1. NMe3 adsorbed on Ir(111), with a quarter layer of O in fcc hollows (2×2), coverage 0.98 per nm², intact: rev-vdW-DF2 shortest bond from adsorbate N to surface Ir 2.33 Å